{"compound": "a-HfO2 with an OH site density of 6.7 sites/nm²", "system": "reaction O-H* + GaCl3 → O-GaCl2* + HCl at a full inhibitor layer of (dimethylamino)trimethylsilane (bound by SiMe3(NMe2) + H* → SiC3H9* + C2H7N; 2.5 per nm²), less one molecule per cell,, 1.19 nm² supercell", "method": "ωB97M-V//r2SCAN+rVV10", "remark": "not checked against measurements; from a constrained structure, not a true saddle; one patch of a glass that a learned potential made; the true top may be higher", "energy of the transition state with respect to the separated reactants [eV]": -1.43, "ΔE_TS = E_TS(with inhibitor) − E_TS(without inhibitor), best site on each surface [eV]": -0.27}
{"compound": "pristine (100) surface of TiN", "system": "reaction Mo(CO)6 → Mo(CO)5* + CO* at a full inhibitor layer of ethanethiol (bound by EtSH → C2H5S* + ½ H2; 5.0 per nm²), 1.78 nm² supercell", "method": "rev-vdW-DF2//r2SCAN+rVV10", "remark": "not checked against measurements", "energy of the transition state with respect to the separated reactants [eV]": 2.03, "ΔE_TS = E_TS(with inhibitor) − E_TS(without inhibitor), best site on each surface [eV]": 2.60, "reaction energy before product desorption, relative to the separated reactants [eV]": 0.67}
{"compound": "pristine W(110)", "system": "reaction AlMe2(OiPr) → AlMe(OiPr)* + Me* (AlMe2(OiPr) = isopropoxodimethylaluminium) at a full inhibitor layer of butanethiol (bound by BuSH → C4H9S* + ½ H2; 6.1 per nm²), 1.48 nm² supercell", "method": "r2SCAN+rVV10", "remark": "not checked against measurements; a higher saddle may lie on the way; from a constrained structure, not a true saddle; the inhibitors move aside, over an unknown barrier", "energy of the transition state with respect to the separated reactants [eV]": 2.61, "E_TS − E_IS, with the adsorbed state as initial state (IS) [eV]": 2.98, "ΔE_TS = E_TS(with inhibitor) − E_TS(without inhibitor), best site on each surface [eV]": 5.60}
{"compound": "bare Cu(110)", "system": "reaction [C5H14NSi]* + HfCl4 → Cl* + [C5H14NSi]HfCl3* at a full inhibitor layer of (dimethylamino)trimethylsilane (bound by SiMe3(NMe2) → SiC5H14N* + ½ H2; 1.9 per nm²), 1.08 nm² cell", "method": "optB88-vdW//r2SCAN+rVV10", "remark": "not checked against measurements; from a constrained structure, not a true saddle; the top may be a constrained point on the way into the layer", "energy of the transition state with respect to the separated reactants [eV]": -0.61}
{"compound": "pristine Ru(0001)", "system": "reaction Ru(EtCp)2 → C14H17Ru* + H* (by C-H scission; Ru(EtCp)2 = bis(ethylcyclopentadienyl)ruthenium) at a full inhibitor layer of 1,3-diisopropylimidazol-2-ylidene (bound by IiPr → C9H15N2* + ½ H2; 1.9 per nm²), 1.57 nm² supercell", "method": "r2SCAN+rVV10", "remark": "not checked against measurements", "energy of the transition state with respect to the separated reactants [eV]": 0.61, "E_TS − E_IS, with the adsorbed state as initial state (IS) [eV]": 1.28, "ΔE_TS = E_TS(with inhibitor) − E_TS(without inhibitor), best site on each surface [eV]": 2.91, "reaction energy before product desorption, relative to the separated reactants [eV]": 0.08}
{"compound": "amorphous SiO2 with 4.1 OH per nm²", "system": "reaction O-[C3H9Si]* + Ir(MeCp)(chd) → O-Ir(chd)* + [C3H9Si]MeCp (Ir(MeCp)(chd) = (1,3-cyclohexadiene)(methylcyclopentadienyl)iridium) at a full inhibitor layer of (dimethylamino)trimethylsilane (bound by SiMe3(NMe2) + H* → SiC3H9* + C2H7N; 2.8 per nm²), less one molecule per cell,, 1.45 nm² cell", "method": "optB88-vdW//r2SCAN+rVV10", "remark": "not checked against measurements; from a constrained structure, not a true saddle; one patch of a glass that a learned potential made; the slab has a lower form", "energy of the transition state with respect to the separated reactants [eV]": 2.48, "E_TS − E_IS, with the adsorbed state as initial state (IS) [eV]": 3.41}